Simulation summary

Crystal, Space group, Method, Result
PdLaAs, P6₃/mmc, DFT (r2SCAN), La 5d orbital occupancy per atom 1.9; barycentre of the filled part of the La 5d band referenced to the Fermi energy -3.26 eV; La 4f orbital occupancy per atom 0.2; barycentre of the filled part of the La 4f band referenced to the Fermi energy -2.34 eV; Pd 4d orbital occupancy per atom 9.3; barycentre of the filled part of the Pd 4d band referenced to the Fermi energy -3.68 eV
Rb2MnO4, Pnma, r²SCAN+U, Rb 4p orbital occupancy per atom 6.0; DOS-weighted average of E − E_VBM over occupied Rb 4p states -9.97 eV; Mn 3d orbital occupancy per atom 4.8; DOS-weighted average of E − E_VBM over occupied Mn 3d states -5.15 eV; O 2p orbital occupancy per atom 4.8; DOS-weighted average of E − E_VBM over occupied O 2p states -3.26 eV
MnAgOSe, P4/nmm, DFT (r2SCAN), Ag 4d orbital occupancy per atom 9.8; barycentre of the filled part of the Ag 4d band referenced to the Fermi energy -4.17 eV; Mn 3d orbital occupancy per atom 5.1; barycentre of the filled part of the Mn 3d band referenced to the Fermi energy -3.33 eV; O 2p orbital occupancy per atom 5.1; barycentre of the filled part of the O 2p band referenced to the Fermi energy -4.92 eV
C₆H₁₀N₁₈O₂, P1̄, r²SCAN+rVV10, C 2p orbital occupancy per atom 2.0; DOS-weighted average of E − E_VBM over occupied C 2p states -6.26 eV; H 1s orbital occupancy per atom 0.5; DOS-weighted average of E − E_VBM over occupied H 1s states -8.04 eV; O 2p orbital occupancy per atom 4.6; DOS-weighted average of E − E_VBM over occupied O 2p states -2.97 eV
Ga₂ZnPd₂MgLi₂, P4̄m2, DFT (r2SCAN), Ga 4p orbital occupancy per atom 2.9; barycentre of the filled part of the Ga 4p band referenced to the Fermi energy -2.79 eV
OsCl4F2, P-1, r²SCAN+rVV10, Os 5d orbital occupancy per atom 5.4; barycentre of the filled part of the Os 5d band referenced to the Fermi energy -4.58 eV; Cl 3p orbital occupancy per atom 5.2; barycentre of the filled part of the Cl 3p band referenced to the Fermi energy -2.46 eV; F 2p orbital occupancy per atom 5.4; barycentre of the filled part of the F 2p band referenced to the Fermi energy -4.29 eV
Sr10Fe10O29, Pmmm, r²SCAN+U, Fe 3d orbital occupancy per atom 5.6; barycentre of the filled part of the Fe 3d band referenced to the Fermi energy -6.04 eV; O 2p orbital occupancy per atom 5.1; barycentre of the filled part of the O 2p band referenced to the Fermi energy -2.70 eV
ReAg₂CsBr₈, P1̄, r²SCAN+rVV10, Cs 5p orbital occupancy per atom 6.0; barycentre of the filled part of the Cs 5p band referenced to the Fermi energy -7.32 eV; Ag 4d orbital occupancy per atom 9.8; barycentre of the filled part of the Ag 4d band referenced to the Fermi energy -2.77 eV; Re 5d orbital occupancy per atom 5.2; barycentre of the filled part of the Re 5d band referenced to the Fermi energy -3.11 eV
Pt₃Pd₂Ge₂, C2/m, DFT (r2SCAN), Ge 4p orbital occupancy per atom 2.7; barycentre of the filled part of the Ge 4p band referenced to the Fermi energy -4.94 eV
K₃RbCs₂H₆, C2/m, r²SCAN+rVV10, H 1s orbital occupancy per atom 1.6; DOS-weighted average of E − E_VBM over occupied H 1s states -0.58 eV
Bi₂FrS₄, P1̄, r²SCAN+rVV10, Bi 6s orbital occupancy per atom 1.9; DOS-weighted average of E − E_VBM over occupied Bi 6s states -10.25 eV; Bi 6p orbital occupancy per atom 2.3; S 3p orbital occupancy per atom 4.7; DOS-weighted average of E − E_VBM over occupied S 3p states -2.21 eV
CoFe₄, I4/mmm, DFT (r2SCAN), Fe 3d orbital occupancy per atom 6.8; barycentre of the filled part of the Fe 3d band referenced to the Fermi energy -2.52 eV; Co 3d orbital occupancy per atom 7.8; barycentre of the filled part of the Co 3d band referenced to the Fermi energy -2.58 eV
AuYSe₂, Ima2, DFT (r2SCAN), Y 4d orbital occupancy per atom 1.8; Au 5d orbital occupancy per atom 9.5; DOS-weighted average of E − E_VBM over occupied Au 5d states -3.62 eV; Se 4p orbital occupancy per atom 4.7; DOS-weighted average of E − E_VBM over occupied Se 4p states -2.60 eV
GaRhAg₂, P4/mmm, DFT (r2SCAN), Ga 4p orbital occupancy per atom 2.2; barycentre of the filled part of the Ga 4p band referenced to the Fermi energy -3.91 eV
Pu₂Cl₅, C2/c, r²SCAN+U, Pu 6d orbital occupancy per atom 1.2; Pu 5f orbital occupancy per atom 5.6; DOS-weighted average of E − E_VBM over occupied Pu 5f states -1.37 eV; Cl 3p orbital occupancy per atom 5.3; DOS-weighted average of E − E_VBM over occupied Cl 3p states -5.10 eV
AlGa₄Ag, C2/c, DFT (r2SCAN), Al 3p orbital occupancy per atom 1.9; barycentre of the filled part of the Al 3p band referenced to the Fermi energy -4.18 eV